Simulation summary

According to PET-OMat-S (machine-learned potential), Zr<sub>2</sub>NiGe<sub>2</sub> (#12) has a frequency of the lowest Γ-point optical mode (negative values denote imaginary frequencies) of 96.83 1/cm.